Calculations on a neutral Cu-on-Pt antisite in Pt2Pd9Cu (space group P4/mmm) (48-atom cell) with r²SCAN+SOC yield a density of states within about 0.4 eV of the Fermi level of 1.363 states/eV per atom.
Calculations on a sheet of ThOHCl (space group R-3m) (1 layer) with HSE06+D3(BJ) yield a mean electron effective mass of 4.34 electron masses.
With LDA, we obtain for a nanosheet of rhombohedral chromic chloride (1 monolayer) an ionization potential of 6.7 eV.
With PBEsol+DMFT, we obtain for Ge substituting for Fe in bcc Fe (space group Im-3m) (1 in 32) a largest lasting moment of a d shell in the paramagnet of 1.875 μB and a largest instantaneous moment of a d shell of 2.382 μB.